First-principles data

| Crystal | Symmetry | Functional | Calculated bandgap energy [eV] |
|---|---|---|---|
| Ga2Al2NSb3 | C2 | HSE06 | 0.6 |